DFT results

CuAgBr2 (R3m), (11-20) slab, 6.1-Å-thick slab by PBE+D3(BJ) (remark: doubtful: it includes the strain energy of another functional's geometry) -> surface energy 0.15 J/m²
CuPt-type InAlP2, (11-20) slab, 4.0-Å-thick slab by MACE-MPA-0 (machine-learned potential) -> surface energy 0.57 J/m²
Fe5Ni (Cmmm), (010) slab, 18.1-Å-thick slab by PBE -> surface energy 2.45 J/m²
elemental tantalum (Pm-3n), (001) slab, 3.3-Å-thick slab by PBEsol -> surface energy 3.02 J/m²; vs experiment: Ta (bcc, Im-3m): mean surface energy 2.8 J/m²
CoNi2Si6 (Immm), (100) slab, 7.5-Å-thick slab by MACE-MPA-0 (machine-learned potential) -> surface energy 1.33 J/m²
MnFe2Ni3 (Pmmm), (110) slab, 8.1-Å-thick slab by PBEsol -> surface energy 2.42 J/m²
zinc-blende mercury(II) telluride, (110) slab, 14.1-Å-thick slab by PBE -> surface energy 0.11 J/m²
calcium subnitride (R-3m), (11-20) slab, 7.1-Å-thick slab by r²SCAN+rVV10 (remark: doubtful: it includes the strain energy of another functional's geometry) -> surface energy 0.99 J/m²
Ti2CO (R-3m), (10-10) surface, 3.5 Å film by MACE-MPA-0 (machine-learned potential) -> surface energy 2.30 J/m²
HfVN2 (Pmmn), (001) slab, 10.2-Å-thick slab by r2SCAN -> surface energy 2.56 J/m²
Co2GeSi (P21), (001) surface, 9.1 Å film by SevenNet-l3i5 (machine-learned potential) -> surface energy 1.58 J/m²
alpha-quartz silicon(IV) oxide (P3121), (0001) slab, 5.5-Å-thick slab by rigid-ion Morse (force field) -> surface energy 2.65 J/m²; vs experiment: SiO2 (quartz, P3121): mean surface energy 0.78 J/m² (powder)